compound & symmetry & case & theory & remark & CBM effective mass [m_0] & expt. \\
\hline
cubic SrF2 & Fm-3m & - & LDA & - & 0.50 & - \\
LaScAl2O6 & P4/nbm, tetragonal & - & PBEsol & - & 0.80 & - \\
SiBr4 & P21/c & +1% biaxial strain in the (100) plane & LDA & - & 0.79 & - \\
CdSeMoO6 & - & two-dimensional structure, +1.5% biaxial strain in its plane & rSCAN & doubtful & 3.15 & - \\
TiSi3O8 & P-4m2, tetragonal & +2% uniaxial strain along [001] & PBEsol & - & 3.28 & - \\
Pb2ZrTiO6 (lead zirconate titanate 50/50) & Pmm2, orthorhombic & - & SCAN & doubtful & 0.50 & - \\
In3AlGa2Se6 & - & two-dimensional structure & PBEsol & - & 0.17 & - \\
KLiH2S2 & P-4m2, tetragonal & - & PBEsol & - & 0.48 & - \\
Ba2CaTi3O9 & P-3m1 & - & r2SCAN & - & 0.62 & - \\
Pb2HfTiO6 & P4/mmm, tetragonal & - & LAK & doubtful & 0.85 & - \\
MgI2 & - & sheet & PBE & - & 0.41 & - \\
Cu2Cd3P10 & R3m & +0.5% uniaxial strain along [1-100] & PBE & doubtful & 0.23 & - \\
Ge2PBr & - & two-dimensional structure, -1.2% uniaxial strain along a shortest lattice vector & PBE & - & 0.52 & - \\
SnGeSi2O8 & Imm2, orthorhombic & +2% biaxial strain in the (010) plane & r2SCAN & - & 0.30 & - \\
YScGaN3 & Imm2, orthorhombic & - & PBEsol & - & 0.34 & - \\
GeSi4C5 & R3m, rhombohedral & - & GFN1-xTB (tight binding) & - & 0.48 & - \\
Mo2S3Te & - & two-dimensional structure & PBEsol & - & 0.70 & - \\
alpha-Ga4GeO8 & C2/m, monoclinic & at 12 GPa & PBE & - & 0.28 & - \\
Cd2Mg2S3Te & P3m1, trigonal & - & PBEsol & - & 0.15 & - \\
Rb2SnAs2 & Ibam, orthorhombic & - & SCAN & - & 0.18 & - \\
WSe3 & P4/ncc & -1% biaxial strain in the (001) plane & PBE+D3(BJ) & - & 0.30 & - \\
CdGe2Cl6 & P-3m1, trigonal & - & PBE & - & 0.49 & - \\
Y2Ga2AlInN6 & P1, triclinic & -0.75% uniaxial strain along [001] & LDA & - & 0.38 & - \\
Re2O4Cl5 & P1 & - & LDA & doubtful & 4.80 & - \\
Hf2GeSiO8 & C2/m, monoclinic & - & PBEsol & - & 0.38 & - \\
Sn2ZrS6 & P-3m1, trigonal & - & GLLB-SC & - & 0.63 & - \\
K2CaC2O6 & R-3m & -1.5% biaxial strain in the (0001) plane, other dimensions held & LDA & - & 1.01 & - \\
hexagonal tungstia & P6/mmm, hexagonal & - & PBE & - & 0.26 & WO3 (P21/c): electron mass 0.9 m_e (298 K, approximate value) \\
HfZr3O8 & P1, triclinic & - & PBE & - & 1.61 & - \\
Pb2HfZrO6 & P4/mmm, tetragonal & on the lattice of Pb2HfTiO6 & PBEsol & - & 0.25 & - \\
Sn4Se5S3 & Cm, monoclinic & -2% biaxial strain in the (010) plane & PBEsol & - & 0.35 & - \\
Li2BiNbO6 & R3, rhombohedral & +1% biaxial strain in the (10-10) plane & PBE & doubtful & 0.79 & - \\